Simulation summary

formula; case; method; remark; nuclear quadrupole coupling constant C_Q of ¹⁷O [MHz]; asymmetry η_Q of the quadrupole coupling tensor
amorphous InGaZnO4; "O atom (neighbours Zn at 1.98 Å (which has 4 O), In at 2.08 Å (5 O), In at 2.13 Å (4 O), Ga at 2.32 Å (4 O); 2.23 Å from the defect) at an O vacancy (charge 0; the missing O was bonded to 1 In, 2 Ga and 1 Zn; nearest metals Ga at 1.5 Å, Ga at 1.7 Å, Zn at 2.2 Å, In at 2.4 Å and Ga at 3.5 Å)"; LAK on r2SCAN geometries; "such values missed their lab check; a learned potential made the glass"; 3.89; 0.44